{"formula": "B substituting for Si at the coincidence interface of tetragonal WSi2(110) with Ta-terminated WC-type TaN(0001)", "case": "most energetically favourable site, 1 impurity atom per 0.71 nm², cell matching 4:9, misorientation 0.2°, strain on TaN 3.1%/2.3%", "xc": "r2SCAN meta-GGA", "remark": "an idealized interface, with no sites tried inside the TaN", "nearest Si neighbour distance from the B solute [angstrom]": 2.32, "nearest W neighbour distance from the B solute [angstrom]": 2.34, "nearest Ta neighbour distance from the B solute [angstrom]": 2.38, "Bader charge of solute B [e]": -0.83, "B solute Voronoi volume [Å3]": 11.9}
{"formula": "B substituting for Si at the coincidence interface of C54 TiSi2(001) with Si-terminated 3C-SiC(111)", "case": "most stable site, one solute atom per 0.59 nm², matched at 3:7 surface cells, rotated by 10.7°, SiC strained by 1.6% and 1%, with a the shortest axis and c the longest", "xc": "r2SCAN meta-GGA", "remark": "an idealized interface, with no sites tried inside the SiC", "nearest Si neighbour distance from the B solute [angstrom]": 2.01, "nearest Ti neighbour distance from the B solute [angstrom]": 2.15, "Bader charge of solute B [e]": -1.98, "B solute Voronoi volume [Å3]": 12.2}